Calculated properties

uncovered (111) face of iridium, surface Ir atom (bonded to 9 Ir, and to I of the adsorbate; level with the adsorbate-free surface's top heavy atom; one of 6 alike) beside reacted HfI4 (split into HfI3 (on Ir) and I (on Ir)), surface concentration Γ = 0.98 nm⁻² by PBEsol ΔSCF on r2SCAN+rVV10 geometries (remark: its lab check passed, but had no case like this; other products may be lower) => Ir 4f7/2 binding energy (referenced to the Fermi level, calibrated to one measured line) 60.51 eV, Ir 4f7/2 relative binding energy (substrate line set to zero) -0.30 eV